Simulation summary

tungsten sulfide tetrabromide (space group I4, tetragonal) by r²SCAN+rVV10 -> formation energy -0.55 eV/atom